Q: What does r2SCAN+rVV10 give for C2H6BaN8O4 [C2/c]?
A: The theoretical band-gap energy is 4.07 eV.

Q: What does DFT-r2SCAN give for Na2O7S2 [P-1]?
A: The C11 is 76.1 GPa, the C12 is 20.3 GPa, the C13 is 12.6 GPa, the C22 is 65.9 GPa, the C23 is 17.0 GPa and the C33 is 59.1 GPa.